DFT results

According to RPBE//r2SCAN+rVV10, the reaction aniline → NHPh* + H* (by N-H scission) on disordered RuO2 adlayer on Ru(0001) with surface OH coverage of 3.8 per nm² (model of native RuOx on Ru) (A = 1.57 nm² per cell) (remark: r2SCAN+rVV10 missed its lab check on barriers; its electronic state is in doubt; one patch of a glass that a learned potential made) has an activation energy from the adsorbed state of 1.31 eV and a transition-state level, with the zero of energy at the separated reactants of 0.98 eV.
According to r2SCAN+rVV10, the reaction MoO2Cl2 → MoO2Cl* + Cl* on amorphous MoO3 slab with a surface OH density of 4.1 per nm², modeling the native oxide on molybdenum (A = 1.46 nm² per cell) (remark: this method missed its lab check on barriers; a lower path may exist; from a constrained structure, not a true saddle; one patch of a glass that a learned potential made) has an activation energy from the adsorbed state of 0.42 eV and a transition-state level, with the zero of energy at the separated reactants of -0.51 eV.
According to HSE06-D3(BJ)//r2SCAN+rVV10 with a ωB97M-V cluster correction, the etch step (*O)3Si(CH3) + HF(g) + HF(g) → (*O)3SiF + CH4(g) + HF(g) (HF replacing CH3, with a second HF as the proton's relay) on amorphous SiO2 with 4.1 Si-CH3 per nm² (at the Si that starts bonded to O at 1.61, O at 1.64, O at 1.66 and C at 1.84 Å, whose 1.84 Å bond breaks, 1.45 nm² cell) (remark: r2SCAN+rVV10 missed its lab check on barriers; a higher saddle may lie on the way; may include the release of crowding strain; one patch of a glass that a learned potential made; one site of one small amorphous model) has an activation barrier relative to the adsorbed reactants of 2.54 eV, a transition-state energy minus the sum of the isolated reactant energies of 1.69 eV and a reverse barrier height measured from the adsorbed product state of 3.81 eV.
At the optB88-vdW//r2SCAN+rVV10 level, the reaction Ru(tmm)(CO)3 → Ru(tmm)(CO)2* + CO (Ru(tmm)(CO)3 = tricarbonyl(trimethylenemethane)ruthenium) on amorphous Si3N4 with 4.3 F and 4.3 NH per nm² (1.16 nm² cell) (remark: r2SCAN+rVV10 missed its lab check on barriers; its edge-sharing tetrahedra may be unusually reactive; one patch of a glass that a learned potential made; the slab has a lower form) shows an activation energy from the adsorbed state of 1.82 eV and a transition-state level, with the zero of energy at the separated reactants of 1.00 eV.
At the HSE06-D3(BJ)//r2SCAN+rVV10 level, the etch step (*Si)SiCl3 + HCl(g) → *SiH + SiCl4(g) (HCl breaking the last Si-Si back bond; once the site has reacted with 2 HCl) on Si(100)-(2×1), with one H on each dimer atom (1.18 nm² cell) (remark: r2SCAN+rVV10 missed its lab check on barriers; a lower path may exist; other bonds change too) shows an activation barrier relative to the adsorbed state of 2.32 eV, a relative energy of the transition state, with the separated reactants as zero of 2.12 eV and an E_a,rev (from the adsorbed products) of 1.60 eV.
According to RPBE//r2SCAN+rVV10, the etch step HF(g) → F (on 1 Ga) + H (on 1 O) (HF splitting its H-F bond, starting over Ga and O) on OH-covered amorphous InGaZnO4 (6.9 nm⁻²) (surface area of 1.16 nm² per cell) (remark: not checked against measurements; one patch of a glass that a learned potential made; the surface is metastable, as it has a lower form) has an activation barrier relative to the adsorbed state of 0.47 eV, a relative energy of the transition state, with the separated reactants as zero of -0.04 eV and a backward reaction barrier of 0.27 eV.
At the r2SCAN+rVV10 level, the reaction [C5H7O2]* + Mo(C6H6)2 → [C5H7O2]Mo(C6H6)* + C6H6 at a full inhibitor layer of acetylacetone (enol) (bound by Hacac + OH* → C5H7O2* + H2O; 3.6 per nm²) on amorphous Al2O3 with 7.2 OH per nm² (1.11 nm² cell) (remark: not checked against measurements; from a constrained structure, not a true saddle; one patch of a glass that a learned potential made; the slab has a lower form; the top may be a constrained point on the way into the layer; the true top may be higher) shows an activation energy from the adsorbed state of 2.00 eV.
According to r2SCAN+rVV10, the reaction Ru(chd)(CO)3 → C9H7O3Ru* + H* (by C-H scission, on the surface's metal atoms; Ru(chd)(CO)3 = tricarbonyl(1,3-cyclohexadiene)ruthenium) at a full inhibitor layer of butanethiol (bound by BuSH → C4H9S* + ½ H2; 5.6 per nm²) on TiN(100) (clean surface) (A = 1.78 nm² per cell) (remark: not checked against measurements; from a constrained structure, not a true saddle; its electronic state is in doubt; the inhibitors move aside, over an unknown barrier; the reference layer relaxed to a lower form) has an activation energy from the adsorbed state of 5.52 eV.